Calculated properties

At the DFT (LDA) level, Be₄SO₇ (F4̄3m) (remark: doubtful) shows a hole mass (harmonic mean over directions) of 1.371 m_e.

At the r²SCAN+D3(BJ) level, In₂PbBr₆ (R3) shows a hole mass (harmonic mean over directions) of 1.339 m_e.

According to AM05, MgHgZn₂Te₂Se₂ (C2) has a hole mass (harmonic mean over directions) of 0.225 m_e and an energy of mixing from MgHgZn2Se4 and MgHgZn2Te4 in the I-42m structure of 8.536 meV/atom.

At the DFT-PBEsol level, HfPtO₄ (I4₁md) shows a hole mass (harmonic mean over directions) of 1.540 m_e, a shear modulus (Hill average) of 80.37 GPa, a Young's modulus (Hill average) of 216.4 GPa, an elastic constant C11 of 450.4 GPa and an elastic constant C12 of 24.53 GPa.

According to BEEF-vdW, BaMoO₄ (barium molybdate) (Cmcm) (remark: doubtful) has a hole mass (harmonic mean over directions) of 5.898 m_e.

According to optB86b-vdW, ZnIn₂S₂Te₂ (P1) has a hole mass (harmonic mean over directions) of 0.247 m_e.

At the SOGGA level, CdHfN2 (R-3m) shows a hole mass (harmonic mean over directions) of 0.481 m_e.

At the rev-vdW-DF2 level, BaNb₂O₆ (barium metaniobate) (C2/m) (remark: doubtful) shows a hole mass (harmonic mean over directions) of 1.365 m_e.

According to DFT-PBEsol, Li₂CdGeBr₆ (R3) has a hole mass (harmonic mean over directions) of 1.691 m_e, a shear modulus (Hill average) of 11.97 GPa, a Young's modulus (Hill average) of 31.51 GPa, an elastic constant C11 of 43.06 GPa and an elastic constant C12 of 20.11 GPa.

At the TASK level, BaSrBiAsO6 (R3) shows a hole mass (harmonic mean over directions) of 0.874 m_e.

At the SCAN level, CsLiNiF₆ (P312) (remark: doubtful) shows a hole mass (harmonic mean over directions) of 7.280 m_e.

According to DFT-r2SCAN, Ag2ZnSiSe4 (Pmn21) has a hole mass (harmonic mean over directions) of 0.657 m_e and a highest zone-centre vibration of the computed cell of 426.1 cm⁻¹.

According to rVV10, Sn₂ZrF₈ (C2/m) has a hole mass (harmonic mean over directions) of 1.045 m_e.

According to BEEF-vdW, Sr₂CaBN₃ (P4/mmm) has a hole mass (harmonic mean over directions) of 0.676 m_e.

According to mBEEF, Mg₂HgZnSe₄ (I4̄2m) has a hole mass (harmonic mean over directions) of 0.388 m_e.

At the r²SCAN+D4 level, Na₃BaCa₂P₂Sb (Amm2) shows a hole mass (harmonic mean over directions) of 0.452 m_e, a highest zone-centre vibration of the computed cell of 246.1 cm⁻¹ and an energy of mixing from Na3Ba3P2Sb and Na3Ca3P2Sb in the P-62m structure of 12.11 meV/atom.

At the DFT (LDA) level, KCP (Cc) (remark: doubtful) shows a hole mass (harmonic mean over directions) of 6.497 m_e.

According to DFT-PBEsol, Al₇As₅Sb₂ (I4̄m2) has a hole mass (harmonic mean over directions) of 0.232 m_e, a shear modulus (Hill average) of 35.71 GPa, a Young's modulus (Hill average) of 90.75 GPa, an elastic constant C11 of 121.2 GPa and an elastic constant C12 of 27.63 GPa.

According to PBEsol+D4, CsBrCl₂ (caesium dichlorobromide) (P6₃/mmc) has a hole mass (harmonic mean over directions) of 1.997 m_e, an elastic constant C11 of 28.79 GPa, an elastic constant C12 of 26.09 GPa, an elastic constant C13 of 12.74 GPa and an elastic constant C33 of 11.45 GPa.

According to DFT-HSE06, BeZn₃Cd₂S₄Se₂ (P1) has a hole mass (harmonic mean over directions) of 0.435 m_e, a shear modulus (Hill average) of 29.33 GPa, a Young's modulus (Hill average) of 76.93 GPa, a highest zone-centre vibration of the computed cell of 504.4 cm⁻¹, an energy of mixing from Be2CdS2Se and Zn2CdS2Se in the Cmc21 structure of 6.698 meV/atom and a Poisson's ratio (Hill average) of 0.312.

According to DFT-r2SCAN, GeSi₇C₈ (F4̄3m) has a hole mass (harmonic mean over directions) of 0.483 m_e.

At the LMBJ level, LuYTl₂Te₃S (Pm) shows a hole mass (harmonic mean over directions) of 0.295 m_e.

At the MGGAC level, InGa₂Al₂As₅ (I4̄m2) shows a hole mass (harmonic mean over directions) of 0.275 m_e.

At the r²SCAN+rVV10 level, InFeF₆ (P1̄) (remark: doubtful) shows a hole mass (harmonic mean over directions) of 2.366 m_e.